Computed values

2H-MoS2 (P63/mmc) with Nb on 12.5% of the Mo sites (2.3×10²¹ cm⁻³), bulk layered crystal, periodic array of neutral dopants, at the undoped r2SCAN+rVV10 lattice, no spin-orbit coupling by LAK on r2SCAN+rVV10 geometries (remark: not checked against measurements) → number of valence-band holes per acceptor 1
fluorinated wurtzite ZnO(10-10), with 11.9 F per nm², reaction Zn(dmae)* + F* → Zn vacancy + ZnF(dmae)(g) (dmae = 2-dimethylaminoethoxide) at a top Zn atom (originally bonded to 4 F and 1 O), 1.34 nm² cell by rev-vdW-DF2//r2SCAN+rVV10 (remark: not checked against measurements; the surface is metastable, as it has a lower form) → etch product desorption energy 2.96 eV
Si(100)-2×1 with both atoms of every dimer capped by a single H, reaction Si-H* + Hf(NEt2)4 → Si-Hf(NEt2)3* + HNEt2 (ligand exchange on a hydrogen-ended surface), 1.18 nm² supercell by ωB97M-V//r2SCAN+rVV10 (remark: not checked against measurements) → E_ads before reaction (negative = bound) -1.10 eV, energy of reaction between isolated reactants and isolated products -0.27 eV, E(separated products, best site found) − E(separated reactants) -0.42 eV, ΔE_rxn from the separated reactants to the adsorbed products, prior to desorption -0.68 eV, energy required to desorb the gaseous product 0.41 eV
Rh(CO)₂* on Rh(111) by rev-vdW-DF2 (remark: this method missed its lab check) → ΔE_form (ref. Rh(s), CH₄(g), H₂O(g), H₂(g)) 2.54 eV
carbon-doped oxide (SiCOH) with one CH3 per Si (amorphous Si₂₂C₂₂O₃₃H₆₆ model), reaction Si-CH3 + HF → Si-F + CH4 of one molecule with one Si-CH3 bond, for one 1.86 Å Si–C bond selected for low transition-state energy, attacked Si coordinated by 2 O and 2 C, leaving C by 3 H and 1 Si, at 110°, 111° and 112° to the breaking bond by transition-state theory on r2SCAN+rVV10 (remark: not checked against measurements; the glass is a bond-switching model; may be several orders of magnitude too high; no tunnelling or back reaction) → log₁₀ of the elementary-step rate constant in s⁻¹ once the molecule has reached the bond, at 25 °C -15.9, log₁₀ of the pseudo-first-order rate constant per bond in s⁻¹, in equilibrium with gas at 1 bar and 25 °C -15.9
polar dissociation of an isolated TiH₂Cl molecule by electron impact to isomerized TiH₂⁺ and Cl⁻ by CCSD(T)//ωB97X-D3(BJ) (remark: not checked against measurements) → thermodynamic energy threshold E_thr at 0 K 8.43 eV
amorphous SiO₂ surface with 4.1 OH groups per nm², band of the bend of OH bonded to Si (mixed with the Si-O stretch of OH bonded to Si; motion of the slab's own bonds; one mode per cell) at the reacting site after the step O-H* + (O)2HfCl2* → (O)3HfCl* + HCl (earlier: HfCl4 binds at O-H and loses Cl as HCl, then the grafted group loses Cl as HCl to another O-H), 1.5 nm² surface cell by GGA-PBEsol (remark: not checked against measurements; one small patch, and a learned potential made the glass; the product may have lower forms; less sure, as it couples to atoms that were held) → IR intensity per cell with the field normal to the surface 32 km/mol
Si substituting for Mo at the coincidence interface of tetragonal MoSi2(110) with Ta-terminated WC-type TaN(0001), one antisite atom per 0.71 nm², matched at 4:9 surface cells, rotated by 0.1°, TaN strained by 2.8% and 2.5% by r²SCAN (remark: this method missed its lab check; an idealized interface, with no sites tried inside the TaN; the host has moments that may be an artifact; the conductor would break within itself first) → Rice–Wang ΔW_sep per antisite atom (TaN fracture surface, < 0 embrittling) -1.16 eV, ΔW_sep, antisite on the TaN fracture surface, per unit area -0.26 J/m^2